| formula | space group | method | remark | highest Γ-point phonon frequency [1/cm] |
|---|---|---|---|---|
| Al5Y | P4/mmm | HSE | without LO-TO splitting | 341 |
| Li2CrOCl5 | Cm | HSE | without LO-TO splitting | 1107 |